Calculated properties

beryllium telluride (F-43m, cubic) by DD-r2SCANH with spin-orbit coupling => theoretical bandgap energy 2.8 eV [observed: band gap = 2.8 eV (zinc blende, 300 K, indirect, optical reflection)]
RbNbS₂ (P-6m2, hexagonal) by r2SCAN+rVV10 => theoretical bandgap energy 0.7 eV
MgMnF₄ (Cmmm, orthorhombic) by r2SCAN+U, quasi-harmonic to first order => mean linear thermal expansivity α (r2SCAN+U, T = 300 K) 7.5 10⁻⁶/K, mean linear thermal expansion coefficient from 300 to 1000 K calculated with r2SCAN+U 9.3 10⁻⁶/K, mean Grüneisen coefficient at room temperature using Hubbard-corrected r2SCAN 0.74, product of volumetric thermal expansion coefficient and isothermal bulk modulus at room temperature (r2SCAN+U) 2.15 MPa/K, coefficient of linear thermal expansion (CLTE) in the a direction at room temperature calculated with r²SCAN+U 7.5 10⁻⁶/K, b-axis thermal expansion coefficient at room temperature (r2SCAN+U) 0.7 10⁻⁶/K
RbB₄N₄ (P-6m2, hexagonal) by r2SCAN => theoretical bandgap energy 0.0 eV
AgScS₂ (Pnma, orthorhombic) by r2SCANh => theoretical bandgap energy 2.2 eV
Hf₃ZrC₄ (Cmmm, orthorhombic) by r2SCAN => formation energy from the elements -1.1 eV atom⁻¹
Lu5Zr3Co16 (P-4m2) by r2SCAN, at 300 K with vibrations => r2SCAN volume at room temperature including vibrational effects 14.55 Å³/atom
Zr₃Mo₃SiC₅ (R3m, rhombohedral) by r2SCAN => mean atomic volume 12 Å³/atom
MoSi (P-6m2) by r2SCAN => rms Fermi velocity 4.80 10⁵ m/s, plasma frequency for light polarized along a 3.75 eV, plasma frequency along the b axis 3.75 eV, c-axis plasma energy ħω_p 4.11 eV
BaZnP₂Se₆ (P2₁, monoclinic) by PBEsol => net magnetic moment μ 0.0 μ_B/atom
Ni₆CrO₈ (Immm, orthorhombic) by r2SCAN+U+rVV10 => maximum local magnetic moment 2.52 μB, μ_0M_s 0.33 T, magnitude of the spin polarisation P at the Fermi energy 100 %, energy of the lowest non-ferromagnetic order relative to the ferromagnetic state -74 meV per magnetic atom
CO2 (Pa-3), (111) surface by r2SCAN+rVV10 => E_vac − E_VBM 9.2 eV
FeB₂O₄ (I-42d, tetragonal) by r2SCAN+U (remark: without LO-TO splitting) => ω_max(Γ) 1169 cm-1
AgGa₃(210) surface (Pm-3m, cubic) by r2SCAN => work function 4.2 eV
Tl₂BaSnTe₄ (P-42₁c, tetragonal), temperature: 600, phases: crystal by r2SCAN+rVV10 => crystal volume V at T = 600 K from ab initio MD 36.95 Å³/atom
NiPtO₃ (Pna2₁, orthorhombic) by r2SCAN+U (remark: without scattering by spins) => a-axis lattice thermal conductivity κ_lat at room temperature (r2SCAN+U, phonon BTE) 29.03 W m-1 K-1, r2SCAN+U phonon thermal conductivity in the b direction at room temperature from the Boltzmann transport equation 27.69 W m-1 K-1, c-axis lattice thermal conductivity at room temperature from the Boltzmann transport equation with r2SCAN+U 25.43 W m-1 K-1, largest principal value of the r2SCAN+U BTE lattice thermal conductivity tensor at room temperature 29.03 W m-1 K-1, average κL at room temperature without isotope scattering (r2SCAN+U, phonon BTE) 27.77 W m-1 K-1